We ran hybrid DFT (HSE06) on Mn on Al's site in alpha-Al2O3 (R-3c) (charge 0, spin 2, about C1 symmetry, nucleus: O with 3 Al at 1.88 to 2.01 Å and 1 Mn at 1.95 Å, 1.95 Å from the atom with the most spin) and found that its isotropic ¹⁷O hyperfine coupling a is 1.45 MHz, its axial ¹⁷O hyperfine coupling b (A∥ = a + 2b) is 1.75 MHz, its quadrupole coupling eQVzz/h of ¹⁷O is 2.83 MHz, its field-gradient asymmetry η is 0.83, its net spin on the atom (in its Voronoi cell) is -0.014 electrons and its net s spin on the atom (in its PAW sphere) is -0.001 electrons.

When the B_Mg–H_i complex in periclase (magnesia) (charge +1, spin 1/2, about Cs symmetry, nucleus: O with 1 H at 1.15 Å and 5 Mg at 2.12 to 2.14 Å, 2.62 Å from the atom with the most spin) is calculated with r²SCAN on HSE06 geometries (remark: this charge is never the stable one; in a test radical the isotropic part was over 25% off the all-electron value), the isotropic ¹⁷O hyperfine coupling a is -140 MHz and the axial ¹⁷O hyperfine coupling b (A∥ = a + 2b) is -26.0 MHz.

When the Hf_Zr–Ti_Zr complex in monoclinic zirconium oxide (charge -1, spin 1/2, about C1 symmetry, nucleus: O with 1 Ti at 2.03 Å and 2 Zr at 2.04 to 2.11 Å, 2.03 Å from the atom with the most spin) is calculated with r²SCAN on HSE06 geometries (remark: in a test radical the isotropic part was over 25% off the all-electron value), the isotropic ¹⁷O hyperfine coupling a is 2.69 MHz and the axial ¹⁷O hyperfine coupling b (A∥ = a + 2b) is -1.62 MHz.

When C on O's site next to Ti on Hf's site in monoclinic HfO2 (P21/c) (charge +1, spin 1/2, on the O site with 3 Hf at a mean 2.08 Å, about C1 symmetry, nucleus: O with 3 Hf at 2.03 to 2.13 Å, 2.82 Å from the atom with the most spin) is calculated with PBEsol on HSE06 geometries (remark: this charge is never the stable one), the isotropic ¹⁷O hyperfine coupling a is -14.6 MHz, the axial ¹⁷O hyperfine coupling b (A∥ = a + 2b) is -4.80 MHz, the quadrupole coupling eQVzz/h of ¹⁷O is 0.70 MHz and the net spin on the atom (in its Voronoi cell) is 0.036 electrons.

When the P_Si–P_Si complex in hafnon (hafnium orthosilicate) (charge -1, spin 1/2, about C1 symmetry, nucleus: O with 1 P at 1.74 Å and 2 Hf at 2.15 to 2.24 Å, 1.74 Å from the atom with the most spin) is calculated with hybrid DFT (HSE06) (remark: this charge is never the stable one), the isotropic ¹⁷O hyperfine coupling a is -76.0 MHz, the axial ¹⁷O hyperfine coupling b (A∥ = a + 2b) is -10.1 MHz, the quadrupole coupling eQVzz/h of ¹⁷O is -5.77 MHz, the field-gradient asymmetry η is 0.48, the net spin on the atom (in its Voronoi cell) is 0.074 electrons and the net s spin on the atom (in its PAW sphere) is 0.008 electrons.

When N on O's site next to Zn on Sn's site in rutile SnO2 (P42/mnm) (charge -2, spin 1/2, about C2v symmetry, nucleus: O with 3 Sn at 2.06 to 2.09 Å, 2.96 Å from the atom with the most spin, mean of 4 alike) is calculated with hybrid DFT (HSE06), the isotropic ¹⁷O hyperfine coupling a is -3.04 MHz, the axial ¹⁷O hyperfine coupling b (A∥ = a + 2b) is -2.12 MHz, the quadrupole coupling eQVzz/h of ¹⁷O is 6.51 MHz, the field-gradient asymmetry η is 0.02, the net spin on the atom (in its Voronoi cell) is 0.011 electrons and the net p spin on the atom (in its PAW sphere) is 0.008 electrons.

When F on O's site next to Ga on Hf's site in HfZrO4 (Pc) (polar orthorhombic phase, Hf and Zr in alternate (001) planes, charge -1, spin 1/2, on the O site with 2 Hf and 1 Zr at a mean 2.11 Å, about C1 symmetry, nucleus: O with 1 Ga at 1.97 Å, 1 Hf at 2.09 Å and 1 Zr at 2.10 Å, 1.97 Å from the atom with the most spin) is calculated with r²SCAN on HSE06 geometries (remark: this charge is never the stable one; in a test radical the isotropic part was over 25% off the all-electron value), the isotropic ¹⁷O hyperfine coupling a is -108 MHz and the axial ¹⁷O hyperfine coupling b (A∥ = a + 2b) is -11.7 MHz.

When Rh_Zn in wurtzite zinc(II) oxide (charge +2, spin 1/2, about Cs symmetry, nucleus: O with 1 Rh at 1.89 Å and 3 Zn at 2.06 to 2.11 Å, 1.89 Å from the atom with the most spin) is calculated with r²SCAN on HSE06 geometries (remark: in a test radical the isotropic part was over 25% off the all-electron value), the isotropic ¹⁷O hyperfine coupling a is -14.8 MHz and the axial ¹⁷O hyperfine coupling b (A∥ = a + 2b) is -15.1 MHz.

When the N_O–Zn_In complex in cubic indium sesquioxide (charge -1, spin 1/2, on the In site with 6 O at a mean 2.19 Å, about C1 symmetry, nucleus: O with 3 In at 2.13 to 2.22 Å and 1 Zn at 2.20 Å, 2.92 Å from the atom with the most spin) is calculated with DD-PBE0 on HSE06 geometries, the isotropic ¹⁷O hyperfine coupling a is -7.57 MHz, the axial ¹⁷O hyperfine coupling b (A∥ = a + 2b) is -4.24 MHz, the quadrupole coupling eQVzz/h of ¹⁷O is 1.59 MHz and the net spin on the atom (in its Voronoi cell) is 0.022 electrons.

We ran DD-PBE0 on HSE06 geometries on Ru_Ti in antiferrodistortive strontium titanium oxide (charge +1, spin 3/2, about C1 symmetry, nucleus: O with 1 Ru at 1.91 Å, 1 Ti at 2.06 Å and 2 Sr at 2.68 Å, 1.91 Å from the atom with the most spin) (remark: some of the distortion may be the host's own) and found that its isotropic ¹⁷O hyperfine coupling a is -3.01 MHz, its axial ¹⁷O hyperfine coupling b (A∥ = a + 2b) is 4.87 MHz, its quadrupole coupling eQVzz/h of ¹⁷O is -4.20 MHz and its net spin on the atom (in its Voronoi cell) is 0.167 electrons.

We ran PBEsol on HSE06 geometries on Au_Ge in rutile germanium oxide (charge -1, spin 1, about D2h symmetry, nucleus: O with 2 Ge at 1.81 Å and 1 Au at 2.07 Å, 2.07 Å from the atom with the most spin, mean of 2 alike) and found that its isotropic ¹⁷O hyperfine coupling a is -77.0 MHz, its axial ¹⁷O hyperfine coupling b (A∥ = a + 2b) is -8.69 MHz, its quadrupole coupling eQVzz/h of ¹⁷O is 8.41 MHz and its net spin on the atom (in its Voronoi cell) is 0.114 electrons.

When Cl on O's site next to Li on Ga's site in beta-Ga2O3 (C2/m) (charge 0, spin 1/2, on the Ga site with 4 O at a mean 1.84 Å and the O site with 3 Ga at a mean 1.91 Å, about C1 symmetry, nucleus: O with 3 Ga at 1.86 to 2.02 Å, 2.45 Å from the atom with the most spin) is calculated with PBEsol on HSE06 geometries, the isotropic ¹⁷O hyperfine coupling a is -27.2 MHz, the axial ¹⁷O hyperfine coupling b (A∥ = a + 2b) is -32.5 MHz, the quadrupole coupling eQVzz/h of ¹⁷O is 2.17 MHz and the net spin on the atom (in its Voronoi cell) is 0.202 electrons.